At the r²SCAN+rVV10 level, the (110) surface of Sr3LaO4 (P4/mmm) shows a surface energy of 0.71 J m⁻². According to r2SCAN, epsilon-Cu3Sb (100) has a surface energy of 0.43 J m⁻². According to r2SCAN, the (100) face of scandium hafnium germanide Sc2Hf3Ge4 (Pnma, no. 62) has a surface energy of 1.62 J m⁻². According to r2SCAN, the (01-12) face of Ti-Re compound Ti2Re (P-3m1, no. 164) has a surface energy of 2.48 J m⁻². At the r²SCAN+rVV10 level, Ge28Sb3 (11-20) (R3m, no. 160) shows a surface energy of 1.08 J m⁻². At the r²SCAN+U level, the (01-15) face of chromium rhodium oxide CrRhO3 (R-3, no. 148) shows a surface energy of 1.93 J m⁻². According to PBEsol, CuZr2N2Se2 (001) (P2/m, no. 10) has a surface energy of 0.22 J m⁻². According to r²SCAN+U+rVV10, the (130) face of cesium molybdenum rhenium oxide CsMoReO7 (Cc, no. 9) (remark: perhaps lowered by a distortion) has a surface energy of 0.45 J m⁻². According to r2SCAN, the (100) surface of YCu3V4O12 (Im-3) has a surface energy of 1.32 J m⁻². At the r2SCAN level, the (11-23) face of Sc-Hf-Ta-Os compound Sc2HfTaOs4 (R-3m, no. 166) shows a surface energy of 3.04 J m⁻². According to r2SCAN, ordered Cs0.5Na0.5BaHgTeSeF (010) (C2/m, no. 12) (remark: may be polar) has a surface energy of 0.66 J m⁻². According to r2SCAN, the (001) surface of Sr4Zr2TiO8Se2 (Pc) has a surface energy of 1.00 J m⁻².